DFT results

atomic S adsorbed on Si(111), with one H on each top Si atom, coverage 0.87 per nm² | RPBE-D3//r2SCAN+rVV10 (remark: not checked against measurements; at best metastable, as a reacted form is lower in r2SCAN+rVV10; a bond of the surface opens) | adsorption energy (negative if bound): -2.80 eV
Ti(OtBu)4 adsorbed on α-cristobalite SiO2(101) with 4.9 single silanols per nm², molecularly adsorbed at 0.61 per nm² | ωB97M-V//r2SCAN+rVV10 (remark: the same calculation in r2SCAN+rVV10 missed its lab check) | adsorption energy (negative if bound): -1.36 eV
Ru(PF<sub>3</sub>)<sub>5</sub>* on N-precovered Ru(0001), 3.8 N nm⁻², cell cross-section 1.59 nm^2 | rev-vdW-DF2 (remark: this method missed its lab check on clean surfaces) | adsorption energy (negative if bound): -0.63 eV | change in adsorption energy from the clean surface (positive if weaker): -0.12 eV
SiMe3(NHSiMe3) adsorbed on hydroxylated monoclinic HfO2(-111), with 2.3 terminal OH and 2.3 bridging OH per nm², molecularly adsorbed at 0.76 per nm² | rev-vdW-DF2//r2SCAN+rVV10 (remark: not checked against measurements) | adsorption energy (negative if bound): -1.00 eV